{"formula": "monoclinic Cr3Sn2Se8", "sg": "C2/m", "xc": "HSE06", "theoretical band gap [eV]": 0.00}
{"formula": "tetragonal Ni2Fe3", "sg": "P4/mmm", "case": "-0.8% uniaxial strain along [100]", "xc": "PBEsol+DMFT", "theoretical band gap [eV]": 0.00}